{"formula": "ZnIn2VO6", "sg": "P1", "xc": "r²SCAN+U", "elastic constant (C24) [GPa]": -23.4, "elastic constant (C25) [GPa]": 17.8, "elastic constant (C26) [GPa]": -0.3, "elastic constant (C34) [GPa]": -10.1, "elastic constant (C35) [GPa]": 23.3, "elastic constant (C36) [GPa]": -2.0}
{"formula": "CuRuZrSc", "sg": "P4mm", "xc": "r²SCAN", "reflectance (450 nm) [%]": 47, "reflectance (550 nm) [%]": 50, "reflectance (633 nm) [%]": 50, "reflectance (650 nm) [%]": 51}
{"formula": "ZnBa5", "sg": "C2/m", "xc": "r²SCAN", "site moments (Zn) [μB]": 0.07}
{"formula": "Ag3RuF6", "sg": "P21/c", "xc": "HSE06", "calculated band gap [eV]": 2.00}